Simulation summary

transition-state theory on HSE06-D3(BJ)//r²SCAN+rVV10 predicts that the reaction B-O-H* + Hf(NMe2)4 → B-O-Hf(NMe2)3* + HNMe2 (next cycle's ligand exchange; following O-H* + BCl3 → O-BCl2* + HCl and then O-BCl2* + H2O → O-BCl(OH)* + HCl and then O-BCl(OH)* + H2O → O-B(OH)2* + HCl; the grafted B is bonded to one O of the surface) on α-cristobalite SiO2(101) with 4.9 single silanols per nm² (1.63 nm² cell) (remark: r2SCAN+rVV10 missed its lab check on barriers; a lower path may exist; the products lie above the transition state) has a log10(k/s⁻¹) from the adsorbed state at 100 °C of 6.1, a log10(k/s⁻¹) from the adsorbed state at 200 °C of 7.5, a log10(k/s⁻¹) from the adsorbed state at 300 °C of 8.3 and a log10(k/s⁻¹) from the adsorbed state at 400 °C of 9.0.
transition-state theory on r²SCAN+rVV10 predicts that the reaction SiH3CH3(g) → SiH2CH3* + H* (dissociative adsorption) at the two atoms of one dimer (bare Si and bare Si) on adsorbate-free Si(001)-(2×1) (lateral cell area of 2.36 nm²) (remark: this method missed its lab check on barriers) has a log10(k/s⁻¹) from the adsorbed state at 800 °C of 10.9 and a log10(k/s⁻¹) from the adsorbed state at 1000 °C of 11.2.